Simulation summary

Ru [P6$_{3}$/mmc], foreign In atom on the (0001) crystal face, unreconstructed, with the A step (close-packed, with a square microfacet), on the vicinal (01-19) surface with terraces 10.5 Å wide on average, between A and B steps in turn, one In per 8.1 Å of step, with In in place of a top-layer Ru atom in the terrace's middle
functional: DFT-PBEsol
remark: converged only to about 0.04 eV
WF shift vs. the pristine surface: -0.09 eV

Σ51 (117)[1-10] symmetric tilt grain boundary in bcc Mo
functional: DFT-r2SCAN
remark: this method missed its lab check
GBE: 2.12 J/m2
excess volume per unit area: 0.29 Å

amorphous InGaZnO_x (In/Ga/Zn molar ratio 1/2/1), O atom (neighbours Ga at 1.94 Å (which has 5 O), Zn at 2.05 Å (4 O), Zn at 2.15 Å (4 O), In at 2.34 Å (6 O); 2.47 Å from the defect) at interstitial H (charge 0; as H on metal; nearest metals Zn at 1.7 Å, Ga at 2.5 Å, Ga at 2.8 Å, Ga at 2.9 Å and In at 2.9 Å)
functional: HSE06 on r2SCAN geometries
remark: a learned potential made the glass; this form is never the stable one in HSE06
integrated s spin density within the atom's PAW sphere: 0.004 electrons
spin-up minus spin-down p occupancy of the atom's PAW sphere: 0.097 electrons

AuGa2 [Fm-3m]
functional: r2SCAN + Boltzmann transport
remark: this method missed its lab check
phonon-limited electrical resistivity at 295 K: 10.2 μΩ·cm
phonon-limited electrical resistivity at 373 K: 13.0 μΩ·cm
phonon-limited electrical resistivity at 673 K: 23.6 μΩ·cm

first transition state in the aqueous oxidation of the Si-Si bond of SiH-Si across the dimer of a nine-atom cage cut from Si(100) and capped with H (a cluster model of silicon) by HO2⁻, 3 further explicit waters, etchant at 1 mol/L, multistep oxidation; at this point: Si-O forms
functional: ωB97M-V/SMD//B3LYP-D4
Wiberg bond order between the central Si and the leaving Si: 0.95
IAO atomic charge at the Si centre: 0.03 e
net atomic charge of the leaving Si from IAO population analysis: 0.21 e

amorphous In-Ga-O with In:Ga = 1:1, Ga atom (bonded to 5 O; to 4 O without the defect; 3.49 Å from the defect) at interstitial H (charge -1; as H on metal; nearest metals In at 1.7 Å, In at 2.0 Å, Ga at 3.2 Å, Ga at 3.5 Å and In at 3.5 Å)
functional: DFT-r2SCAN
remark: not checked against measurements; a learned potential made the glass; usually not the lowest form at this charge; includes a lasting rearrangement of the glass; without the cell's charged background, about 0.2 eV higher per unit of positive charge; with the core hole its sign may differ
initial-state Ga 1s core-level binding energy shift relative to the Ga average in the defect-free film: -0.08 eV
initial-state Ga 1s core-level shift (CLS) from the same atom's binding energy in the pristine structure: -0.63 eV

decomposition SiCl$_{2}$F$_{2}$* → SiClF$_{2}$* + Cl* over Si-terminated IrSi(011), indexed with b < a < c
functional: rev-vdW-DF2
remark: not checked against measurements
energy change of the surface reaction, each species adsorbed on its own: -1.62 eV

Ga$_{2}$O$_{3}$ in the amorphous phase, Ga atom (neighbours O at 1.87, 1.89, 1.92, 1.97 and 1.99 Å; nearest metal Ga at 2.90 Å; 4.7 Å from the defect) at an O vacancy (charge +1; the missing O was bonded to 3 Ga; nearest metals Ga at 1.7 Å, Ga at 2.1 Å, Ga at 2.4 Å, Ga at 3.2 Å and Ga at 3.4 Å)
functional: HSE06 on r2SCAN geometries
remark: a learned potential made the glass; this form is never the stable one in HSE06
integrated s spin density within the atom's PAW sphere: 0.007 electrons
spin-up minus spin-down p occupancy of the atom's PAW sphere: 0.006 electrons
d spin density integrated over the atom's PAW sphere: 0.001 electrons